Simulation summary

CrB-type BV was studied in PET-OMat-S (machine-learned potential), where its energy of formation equals -0.8 eV per atom. Experiment gives it a formation enthalpy of -138.49 kJ/mol (298 K).

Within HSE06, Br₆HfMn (R3̄, no. 148) is found to have an energy of formation of -1.5 eV per atom.